Calculated properties

formula	space group	system	functional	remark	result
reaction MoCp(CO)2(NO)(g) + 4 O2(g) → Mo(s) + 4 CO2(g) + 3 CO(g) + 5/2 H2(g) + 1/2 N2(g)	-	-	RPBE//rev-vdW-DF2	this method missed its lab check, putting depositions too far uphill	reaction energy (electronic) -14.34 eV; Gibbs reaction energy at 200 °C, all gases at 1 bar each -17.97 eV; Gibbs reaction energy at 300 °C, all gases at 1 bar each -18.62 eV; Gibbs reaction energy at 400 °C, all gases at 1 bar each -19.27 eV
MgO	Fm-3m, #225	As$_\text{Mg}$ center, charge-neutral, 1 unpaired spin	r2SCAN	-	off-center displacement of As 0.00 Å
NbSi$_2$	P6$_2$22, #180	neutral V$_\text{Si}$ center	r2SCAN	not checked against measurements	formation energy referenced to bulk Si 2.43 eV
Si–O bond cleavage in Si(OH)$_2$F-OSiH$_3$ (a cluster model of SiO$_2$) by H$_3$PO$_4$ in aqueous solution	-	without additional explicit water molecules, etchant 1 mol L⁻¹, associative route	ωB97M-V/C-PCM//B3LYP-D4	this method missed its lab check	ΔG(separated reactants → product complex) at 25 °C 38.6 kJ mol⁻¹
non-crystalline In–Ga–Zn oxide with [In]:[Ga]:[Zn] = 4:1:1	-	O atom (of a hydroxyl; neighbours In at 2.21 Å (which has 6 O), In at 2.25 Å (6 O), In at 2.30 Å (6 O); H at 1.018 Å; 1.02 Å from the defect) at interstitial H (charge +1; as a hydroxyl; nearest metals In at 2.5 Å, In at 2.6 Å, In at 2.6 Å, In at 2.7 Å and Ga at 2.8 Å)	HSE06 on r2SCAN geometries	such values missed their lab check; a learned potential made the glass	¹⁷O quadrupole coupling constant (C_Q) -3.50 MHz; EFG asymmetry parameter η 0.76
H-saturated Si(100)-2×1 (two H per dimer, one on each Si)	-	reaction Si-H* + PCl3 → Si-PCl2* + HCl (ligand exchange on a hydrogen-ended surface), A$_{cell}$ = 1.18 nm²	transition-state theory on HSE06-D3(BJ)//r2SCAN+rVV10 with a ωB97M-V cluster correction	not checked against measurements; a lower path may exist	log10 of the rate constant (s⁻¹) for reaction from the adsorbed state at 300 °C -7.6; log10 of the rate constant (s⁻¹) for reaction from the adsorbed state at 400 °C -4.6
O vacancy near the interface of SiO$_2$ on Si$_{0.5}$Ge$_{0.5}$(001) strained to Si	-	0.9 Å into the Si0.5Ge0.5 from interface 1, total charge 0, reaction: Si-Si + HF → Si-F + H-Si	r2SCAN+rVV10	one path at one site in one model; the reactants have a lower arrangement; not checked against measurements	energy barrier from the initial state to the transition state 0.75 eV; energy of reaction (final minus initial state) -1.65 eV
fluorinated wurtzite-phase ZnO(10-10) carrying 11.9 F/nm²	-	surface F atom (bonded to Zn, and to Ti of the adsorbate; level with the adsorbate-free surface's top heavy atom) beside reacted TiCl4 (split into Cl3Ti (on F, O and Zn) and Cl (on Zn)), adsorbed at a surface density of 0.75 × 10¹⁴ per cm²	r2SCAN on r2SCAN+rVV10 geometries	the surface is metastable, as it has a lower form; other products may be lower	Bader atomic charge q(F) in the electronic ground state -0.69 e; Q$_{Bader}$ of F (final state, incl. core-hole charge) -0.01 e
a-Ga-Zn-O (cation ratio Ga:Zn = 1:1)	-	Zn atom (bonded to 4 O; 3.02 Å from the defect) at an O vacancy (charge 0; the missing O was bonded to 1 Ga and 3 Zn; nearest metals Zn at 1.6 Å, Ga at 1.6 Å, Zn at 1.8 Å, Ga at 3.0 Å and Zn at 3.0 Å)	LAK on r2SCAN geometries	such values missed their lab check; a learned potential made the glass	C_Q(⁶⁷Zn) 24.0 MHz
rearranged form of bare monoclinic HfO2(001), then modified (added HCl: 11.4 per nm²)	-	recoil ejection of H2O from the surface, kick along the outward normal to the group H2O as a whole, which has 1 O-Hf bond to the surface and whose O lies 2.31 Å below the highest atom, 1.06 nm² cell at 0 K, one trajectory after a recoil of 1.796 eV	r2SCAN molecular dynamics	may be off, as the trajectory didn't conserve energy well	upward displacement of the H$_2$O after 161.8 fs 3.51 Å
H-terminated 4H-SiC(0001)	-	reaction SiH4(g) + H* → SiH3* + H2(g) (exchange with a surface group; the molecule's Si atom gives one of its own H atoms to the leaving group, and takes the surface's) at a surface Si atom, in-plane supercell area 0.98 nm²	RPBE//r2SCAN+rVV10	not checked against measurements; the path's product lies well above the lowest	energy change on going from the separated reactants to the separated products 2.18 eV; reaction energy to the adsorbed product state, referenced to the separated reactants, before desorption 2.19 eV; desorption energy E$_{des}$ (gaseous product) -0.01 eV
self-trapped holes (a peroxide at charge +2) in amorphous Ga-Zn oxide (Ga:Zn = 2:1)	-	average over sites at the VBM	HISS	a learned potential made the glass; not checked against measurements, and a related check on crystals missed	transition level ε(2+/0) measured down from the CBM 2.90 eV; transition level ε(2+/0) measured from the VBM 1.15 eV
the aqueous oxidation of the Ge-Si bond of Ge(SiH3)2(OH)-SiH3 (a cluster model of SiGe) by H2O2 with HCl	-	3 further explicit waters, etchant at 1 mol/L, its parts already together, multistep oxidation	ωB97M-V/C-PCM//B3LYP-D4	this method missed its lab check	ΔG(separated reactants → product complex) at 25 °C -445.7 kJ mol⁻¹
Ta$_2$C	P-3m1, #164	Ga solute, rich limits from the elemental reference phases or the onset of spontaneous vacancy formation, neglecting secondary compound phases	optB86b-vdW on r2SCAN geometries	not checked against measurements	equilibrium activation energy for diffusion by the interstitial mechanism, relative to its most stable site (Ta-rich limit) 5.48 eV; equilibrium activation energy for diffusion by the interstitial mechanism, relative to its most stable site (C-rich limit) 6.48 eV
a-Ga$_2$O$_3$	-	Ga atom (bonded to 5 O at 1.88 to 1.97 Å), undefected host, quenched structure no. 5	LAK on r2SCAN geometries	such values missed their lab check; a learned potential made the glass	C_Q(⁷¹Ga) 14.3 MHz
Hf–O bond cleavage in Hf(OH)F$_2$-OHf(OH)$_3$ (a cluster model of HfO$_2$) by H$_3$PO$_4$ in aqueous solution	-	3 added explicit waters, c(etchant) = 1 mol/L, via initial addition of the new group to the metal	LC-ωPBE-D3(BJ)/SMD//B3LYP-D4	this method missed its lab check; no saddle was found, so a constrained structure stands in for it; in ωB97M-V/SMD it lies below a neighboring minimum, so is no barrier from that side; includes the metal's uptake of water; the metal may hold too few waters; forms with a further bridge, which can be much lower, were left out	TS3 free energy vs. free reactants (Hf-O bond rupture, 25 °C) -115.8 kJ mol⁻¹
LiIr3	Imm2	averaged over orientations, single crystal with fully diffuse surfaces	r2SCAN + SOC + a Boltzmann size-effect model	not checked against measurements; its bulk resistivity comes from a calculation that missed its lab check	295 K resistivity of a 5 nm-thick film 30.7 uOhm cm; 295 K resistivity of a 10 nm-thick film 25.6 uOhm cm; 295 K resistivity of a 20 nm-thick film 23.0 uOhm cm; 295 K resistivity of a 50 nm-thick film 21.5 uOhm cm
bilayer of BiTeBr (Te-Bi-Br from the bottom) in AbC BaC stacking	-	stacking order: bottom → top, anions: uppercase	HSE06-D3(BJ) on r2SCAN+rVV10 geometries	not checked against measurements	electrostatic potential difference (vacuum above minus vacuum below) -1709.8 mV
gaseous Nb(iPr)Cl3	-	name: trichloro(isopropyl)niobium	ωB97M-V//ωB97X-D3(BJ)	not checked against measurements	adiabatic ionization energy 7.22 eV
the reaction AlH3(N(CH3)3)* → AlH3* + N(CH3)3* on Ru(0001) precovered with 5.9 Cl per nm²	-	1.02 nm² cell	harmonic transition-state theory on optB88-vdW//rev-vdW-DF2	the same calculation in rev-vdW-DF2 missed its lab check on clean surfaces' barriers; the barrier may be too high, as the path starts above the reactants' lowest state; may be too fast, as any rise to the separated fragments isn't counted	log10 of the forward rate constant in s⁻¹ at 200 °C -3.3; log10 of the forward rate constant in s⁻¹ at 300 °C -0.3; log10 of the forward rate constant in s⁻¹ at 400 °C 1.7; common logarithm of the reaction probability per surface collision from the gas phase at 300 °C, layer blocking not included 0.0
hydroxylated rutile SnO$_2$(110) with surface densities of 4.7 terminal and 4.7 bridging OH per nm²	-	surface O atom (bonded to 2 Sn, and to In of the adsorbate; 0.7 Å below the adsorbate-free surface's top heavy atom) beside the adsorbed product of the step O-H* + InMe3 → O-InMe2* + CH4, adsorbed at a surface density of 0.78 × 10¹⁴ per cm²	r2SCAN+rVV10	the product may have lower forms	minimum bond distance r$_{min}$(O–Sn) 2.04 Å; distance from O to its farthest bonded Sn neighbor 2.05 Å; surface–adsorbate O–In bond length 2.17 Å
intermediate species in the vapor-phase ligand exchange of Ta(CH$_3$O)$_5$ with Al(CH$_3$)$_3$ producing Ta(CH$_3$O)$_4$(CH$_3$) and Al(CH$_3$O)(CH$_3$)$_2$	-	spin multiplicity 1, containing both the breaking and the forming bonds	ωB97X-D3(BJ)	-	entropy change from the isolated reactants at 298 K and 1 bar -211.7 J/(mol K); sum of Hirshfeld charges on the atoms of the first reactant 0.13 e
vacancy on the Ga site near the interface of Al$_2$SiO$_5$ and GaN (0001)	-	interface 1 (Al$_2$SiO$_5$ on Ga-polar GaN(0001)), 3.5 Å into the GaN	TASK	one site in one model; the defect moves or rebonds away from this site; includes a wider rearrangement of the stack; the same calculation in HSE06 missed its lab check	E$_t$ − E$_v$ (+3/+2), GaN 0.85 eV; E$_t$ − E$_v$ (+2/-1), GaN 1.39 eV; E$_t$ − E$_v$ (+2/-2), GaN 1.39 eV
Ge$_4$Se$_3$S	P-1, #2	Ta$_\text{Ge}$ center, ordered alloy, Wyckoff 2i, site coordination 1 S + 2 Se, d$_{avg}$ = 2.53 Å	r2SCAN+rVV10 with HSE06 band edges	spin-orbit coupling matters here, and is left out; less sure for a partly filled d or f shell; a charge may not be stable	transition level ε(3+/2+) measured from the VBM 0.08 eV; transition level ε(3+/2+) measured down from the CBM 1.38 eV; transition level ε(-/2-) measured from the VBM 1.27 eV; transition level ε(-/2-) measured down from the CBM 0.19 eV